Crystal; Case; Functional; Remark; Frequency of the highest zone-center optical mode (40 atoms per cell, no LO/TO splitting) [1/cm]
perovskite-type CaTiO3 in which strontium replaces 4 of the calcium atoms and zirconium replaces 4 of the titanium atoms in 8 formula units; SQS, no configurational averaging, zero stress, space group: P1; PBEsol; not checked against measurements; 799